{"formula": "orthorhombic LaInO3", "xc": "DFT (r2SCAN)", "hydrogenic acceptor binding energy [meV]": 63.75, "Eb (hydrogenic donor) [meV]": 14.93, "effective Bohr radius of a hydrogenic donor [Å]": 19.4, "static dielectric constant for point-charge screening": 24.5}
{"formula": "orthorhombic ZrSnO4", "sg": "Cmmm", "xc": "DFT (r2SCAN)", "hydrogenic acceptor binding energy [meV]": 133.08, "Eb (hydrogenic donor) [meV]": 21.29, "effective Bohr radius of a hydrogenic donor [Å]": 18.3, "static dielectric constant for point-charge screening": 18.3}
{"formula": "cubic Ba2ZrTiO6", "sg": "Fm-3m", "xc": "r²SCAN+rVV10", "hydrogenic acceptor binding energy [meV]": 5.27, "effective Bohr radius of a hydrogenic acceptor [Å]": 15.0, "static dielectric constant for point-charge screening": 94.3}
{"formula": "trigonal RaBaO2", "sg": "P-3m1", "xc": "DFT (r2SCAN)", "hydrogenic acceptor binding energy [meV]": 4.57, "effective Bohr radius of a hydrogenic acceptor [Å]": 15.2, "Eb (hydrogenic donor) [meV]": 1.34, "effective Bohr radius of a hydrogenic donor [Å]": 56.3, "static dielectric constant for point-charge screening": 100.2}